First-principles data

Ru(0001) surface step CH₃OH(a) → CH₂OH(a) + H(a) (1.9 MeCp/nm² preadsorbed), simulation cell of 1.59 nm² in the surface plane
functional: rev-vdW-DF2
remark: this method missed its lab check on clean surfaces' barriers; any barrier to entering the layer is left out
energy of the transition state relative to the gas-phase reactant: 0.05 eV

(CH₃)₃CNH₂(ads) → (CH₃)₃CNH(ads) + H(ads) on Mo(110) at a NH precoverage of 10.7 nm⁻², simulation cell of 1.12 nm² in the surface plane
functional: RPBE//rev-vdW-DF2
energy of the transition state relative to the gas-phase reactant: 1.80 eV
energy of the transition state less that on the clean surface, both relative to the gas: 1.25 eV

reaction Al(CH3CH(CH2)CH3)3* → Al(CH3CH(CH2)CH3)2* + CH3CH(CH2)CH3* on Al-terminated RuAl(100) precovered with 6.2 CO per nm², simulation cell of 1.61 nm² in the surface plane
functional: RPBE//rev-vdW-DF2
remark: the barrier may be far too high, as the path may not begin at the reactant's lowest pose; the layer rearranges into a higher form than its reference, and a lower one may exist; any barrier to entering the layer is left out; only an estimate, as no saddle converged
energy of the transition state relative to the gas-phase reactant: 2.82 eV

reaction Ir(EtCp)(chd)* → Ir(cyclo[CH2CHCHCHCHCH])(EtCp)* + H* on Ir(100), chd: 1,3-cyclohexadiene
functional: RPBE//rev-vdW-DF2
energy of the transition state relative to the gas-phase reactant: 0.80 eV

decomposition of adsorbed Si₃H₈ to adsorbed SiH₃SiH₂SiH₂ and adsorbed H on silicon-terminated C54 TiSi₂(111) with 5.9 preadsorbed iodine atoms per square nanometer, simulation cell of 1.36 nm² in the surface plane
functional: optB88-vdW//rev-vdW-DF2
remark: the same calculation in rev-vdW-DF2 missed its lab check on clean surfaces' barriers; the layer has a lower arrangement that the search missed; the layer rearranges into a higher form than its reference, and a lower one may exist; any barrier to entering the layer is left out
energy of the transition state relative to the gas-phase reactant: 0.10 eV

reaction Rh(MeCp)(chd)* → Rh(cyclo[C(CH2)CHCHCHCH])(chd)* + H* on Rh(211) precovered with 11.2 H per nm², 1.78 nm² cell, chd: 1,3-cyclohexadiene
functional: r2SCAN+rVV10//rev-vdW-DF2
remark: the same calculation in rev-vdW-DF2 missed its lab check on clean surfaces' barriers; the saddle has no imaginary mode on a rigid slab; the slab's lower magnetic state isn't used
energy of the transition state relative to the gas-phase reactant: -2.35 eV
energy of the transition state less that on the clean surface, both relative to the gas: 0.92 eV

the reaction SiH3Cl* → SiH3* + Cl* on Si-terminated TaSi2(10-12) precovered with 6.5 I per nm², 1.53 nm² cell
functional: rev-vdW-DF2
remark: this method missed its lab check on clean surfaces' barriers; the barrier may be far too high, as the path may not begin at the reactant's lowest pose; the surface itself rearranges; the search may have missed a lower arrangement of the layer
energy of the transition state relative to the gas-phase reactant: 1.48 eV

surface step Al(C₂H₅)₃(ads) → Al(C₂H₅)₂(ads) + C₂H₅(ads) on Al/Ir-terminated IrAl(110) with a preadsorbed C₂H₅ coverage of 3.9 nm⁻², simulation cell of 1.02 nm² in the surface plane
functional: RPBE//rev-vdW-DF2
energy of the transition state relative to the gas-phase reactant: 1.71 eV

reaction AlH3(N(CH3)3)* → AlH2(N(CH3)3)* + H* on Al-terminated Al3Ta(110) precovered with 7.2 Br per nm², simulation cell of 1.4 nm² in the surface plane
functional: optB88-vdW//rev-vdW-DF2
remark: the same calculation in rev-vdW-DF2 missed its lab check on clean surfaces' barriers; the layer has a lower arrangement that the search missed; the surface itself rearranges; may include a further rebuilding of the surface
energy of the transition state relative to the gas-phase reactant: -0.24 eV

reaction TiCpCl3* → Ti(cyclo[CCHCHCHCH])Cl3* + H* on Al-terminated γ-TiAl(110) precovered with 6.6 H per nm², simulation cell of 1.37 nm² in the surface plane
functional: rev-vdW-DF2
remark: this method missed its lab check on clean surfaces' barriers; the layer has a lower arrangement that the search missed; counts from the reactant's rearranged layer; the top may be too high, as its layer is in a higher form than the reactant's
energy of the transition state relative to the gas-phase reactant: -0.47 eV

SiH₄* dissociation into SiH₃* and H* on the Si-terminated (112) surface of tetragonal WSi₂ with 18.5 preadsorbed W atoms per nm², simulation cell of 1.24 nm² in the surface plane
functional: optB88-vdW//rev-vdW-DF2
remark: the same calculation in rev-vdW-DF2 missed its lab check on clean surfaces' barriers; the surface itself rearranges; the layer rearranges into a higher form than its reference, and a lower one may exist; the layer is metastable; only an estimate, as no saddle converged
energy of the transition state relative to the gas-phase reactant: -2.26 eV

SiH₄* dissociation into SiH₃* and H* on the Si-terminated (112) surface of tetragonal MoSi₂ with 16.9 preadsorbed F atoms per nm², simulation cell of 1.24 nm² in the surface plane
functional: optB88-vdW//rev-vdW-DF2
remark: the same calculation in rev-vdW-DF2 missed its lab check on clean surfaces' barriers; the layer has a lower arrangement that the search missed; the surface itself rearranges; the layer rearranges into a higher form than its reference, and a lower one may exist; may include a further rebuilding of the surface
energy of the transition state relative to the gas-phase reactant: 1.41 eV
energy of the transition state less that on the clean surface, both relative to the gas: 1.13 eV

reaction Ni(dmap)2* → Ni(dmap)* + dmap* on Al/Ni-terminated NiAl(110) precovered with 1.2 dmap per nm², 1.64 nm² cell, dmap: 1-dimethylamino-2-propoxide
functional: optB88-vdW//rev-vdW-DF2
remark: the same calculation in rev-vdW-DF2 missed its lab check on clean surfaces' barriers; the layer has a lower arrangement that the search missed; the search may have missed a lower arrangement of the layer; any barrier to entering the layer is left out; DFT didn't follow the whole path
energy of the transition state relative to the gas-phase reactant: -1.87 eV

surface reaction RuO₄* → RuO₃* + O* on the (110) face of CsCl-type RuSi with mixed Ru–Si termination and 16.5 preadsorbed Ru per nm², simulation cell of 0.97 nm² in the surface plane
functional: rev-vdW-DF2
remark: this method missed its lab check on clean surfaces' barriers; the surface itself rearranges; the program warned about an electronic state
energy of the transition state relative to the gas-phase reactant: -6.70 eV
energy of the transition state less that on the clean surface, both relative to the gas: -2.84 eV

surface reaction CH₄* → CH₃* + H* over Al-terminated Al₃Ti(110) with a preadsorbed CH₃ density of 8.6 per nm², simulation cell of 1.4 nm² in the surface plane
functional: optB88-vdW//rev-vdW-DF2
remark: the same calculation in rev-vdW-DF2 missed its lab check on clean surfaces' barriers; the layer has a lower arrangement that the search missed; the surface itself rearranges; counts from the reactant's rearranged layer; the top may be too high, as its layer is in a higher form than the reactant's; the layer is metastable
energy of the transition state relative to the gas-phase reactant: 2.71 eV
energy of the transition state less that on the clean surface, both relative to the gas: 1.16 eV

reaction SiH₂Cl₂* → SiH₂Cl* + Cl* on Ni-terminated δ-Ni₂Si(100) (axes b < a < c) precovered with 5.7 CO per nm², simulation cell of 1.05 nm² in the surface plane
functional: RPBE//rev-vdW-DF2
remark: the barrier may be too high, as the path starts above the reactants' lowest state; the saddle has no imaginary mode on a rigid slab; the layer rearranges into a higher form than its reference, and a lower one may exist; the barrier may be too low, as DFT didn't follow the whole path
energy of the transition state relative to the gas-phase reactant: 1.04 eV
energy of the transition state less that on the clean surface, both relative to the gas: 1.37 eV